First-principles data

WMo2Se2Te4 (space group P3m1, No. 156) (under biaxial strain of +2% in the (0001) plane) was studied in r²SCAN+rVV10, where its out-of-plane strain normal to (0001) equals -0.848 %.
Within DFT-r2SCAN, barium nitride (Ba3N2) (space group R-3c, No. 167) (remark: without LO-TO splitting) is found to have an ω_max(Γ) of 352 cm⁻¹.
Within DFT-r2SCAN, MoPt (space group P4/mmm, No. 123) is found to have a V/N of 15 A^3/atom.
Within DFT-PBEsol, ScIr3B2 (space group P6/mmm) is found to have a V/N of 13 A^3/atom.
Within DFT-HSE06, CuZnAs (space group Cmcm, No. 63) is found to have a computed E_g of 0.0 eV.
InAlB2P4 (space group Pmm2, No. 25) (pressurized to 7.5 GPa) was studied in GW (G0W0@HSE06), where its computed direct band gap equals 1.211 eV.
Zr3GeO8 (space group P-43m, No. 215) was studied in DFT-PBEsol, where its electron effective mass equals 2.05 m0.
Within DFT-PBEsol, Hf2CdN (space group Cmcm, No. 63) is found to have a V/N of 16 A^3/atom.